Computed values

| crystal | space group | system | theory | remark | result |
|---|---|---|---|---|---|
| rubidium hydroxide | P21/m, No. 11 | - | PBE | - | shortest bond length from O to its first coordination sphere 0.973 angstrom; maximum distance from O to its first-shell neighbors 0.973 angstrom |
| TaVO5 | P21/m | +3.6% shear strain between [100] and [010] | PBE+D3(BJ) | - | shortest bond length from O to its first coordination sphere 1.584 angstrom |
| MoO6W | P4mm, No. 99 | uniaxially strained by -3.6% along [110], zero transverse strain | PBE | - | shortest bond length from O to its first coordination sphere 1.710 angstrom |
| MgO2Zn | Cm, No. 8 | - | PBE | - | shortest bond length from O to its first coordination sphere 1.980 angstrom; maximum distance from O to its first-shell neighbors 2.024 angstrom |
| TiCu3O4 | P2/m | - | r²SCAN | - | shortest bond length from O to its first coordination sphere 1.793 angstrom; maximum distance from O to its first-shell neighbors 2.023 angstrom |
| CoO2Zn | Cm, No. 8 | - | PBEsol | - | shortest bond length from O to its first coordination sphere 1.906 angstrom; maximum distance from O to its first-shell neighbors 1.985 angstrom |
| ice VIII (water) | - | - | PBE+D3(BJ) | doubtful | shortest bond length from O to its first coordination sphere 0.991 angstrom; maximum distance from O to its first-shell neighbors 0.991 angstrom |
| Cd3TeO6 | P21/c | - | PBEsol | - | shortest bond length from O to its first coordination sphere 1.935 angstrom; maximum distance from O to its first-shell neighbors 1.965 angstrom |
| silver nitrite | Imm2, No. 44 | ε_[100] = +2.4%, uniaxial | r2SCAN+D3(BJ) | doubtful | shortest bond length from O to its first coordination sphere 1.251 angstrom; maximum distance from O to its first-shell neighbors 1.251 angstrom |
| NbO8TaV2 | C2/m, No. 12 | - | LDA | - | shortest bond length from O to its first coordination sphere 1.948 angstrom; maximum distance from O to its first-shell neighbors 2.003 angstrom |
| scandium aluminate | C2/m, No. 12 | - | LDA | - | shortest bond length from O to its first coordination sphere 1.785 angstrom; maximum distance from O to its first-shell neighbors 2.272 angstrom |
| AlGa2InO6 | Cm, No. 8 | - | PBEsol | - | shortest bond length from O to its first coordination sphere 1.830 angstrom; maximum distance from O to its first-shell neighbors 2.187 angstrom |